RbLiCdTe2 (I-4m2) | r2SCAN+SOC | valence-band split-off energy 0.80 eV | valence-band spin splitting Δ_v 0.00 meV | coefficient α of the SOC-induced valence-band spin splitting 0.07 eV Å | SOC-induced conduction-band spin splitting 0.00 meV | conduction band spin splitting parameter α_c 0.19 eV Å
ordered Cd0.5Zn0.5Te0.25Se0.75 (#5) | r2SCAN+SOC | valence-band split-off energy 0.50 eV | valence-band spin splitting Δ_v 0.00 meV | SOC-induced conduction-band spin splitting 0.00 meV
Y2Ti2O5S2 (#139) | r2SCAN+SOC | valence-band split-off energy 0.12 eV | valence-band spin splitting Δ_v 0.00 meV | coefficient α of the SOC-induced valence-band spin splitting 0.00 eV Å | SOC-induced conduction-band spin splitting 0.00 meV | conduction band spin splitting parameter α_c 0.00 eV Å
In4As3P (Pmm2) | r2SCAN+SOC | valence-band split-off energy 0.28 eV | valence-band spin splitting Δ_v 0.00 meV | SOC-induced conduction-band spin splitting 0.00 meV
BeO (Pm-3n) | r2SCAN+SOC | valence-band split-off energy 0.014 eV | valence-band spin splitting Δ_v 0.00 meV | coefficient α of the SOC-induced valence-band spin splitting 0.00 eV Å | SOC-induced conduction-band spin splitting 0.00 meV | conduction band spin splitting parameter α_c 0.00 eV Å
BaCuScSe3 (#63) | r2SCAN+SOC | valence-band split-off energy 0.23 eV | valence-band spin splitting Δ_v 0.00 meV | coefficient α of the SOC-induced valence-band spin splitting 0.00 eV Å | SOC-induced conduction-band spin splitting 0.00 meV | conduction band spin splitting parameter α_c 0.00 eV Å
Sr2NiZrO6 (#225) | r2SCAN+SOC | valence-band split-off energy 0.019 eV | valence-band spin splitting Δ_v 0.00 meV | coefficient α of the SOC-induced valence-band spin splitting 0.00 eV Å | SOC-induced conduction-band spin splitting 0.00 meV | conduction band spin splitting parameter α_c 0.00 eV Å
ZnGa2Se2S2 (C2) | r2SCAN+SOC | valence-band split-off energy 0.25 eV | valence-band spin splitting Δ_v 0.00 meV | coefficient α of the SOC-induced valence-band spin splitting 0.16 eV Å | SOC-induced conduction-band spin splitting 0.00 meV | conduction band spin splitting parameter α_c 0.12 eV Å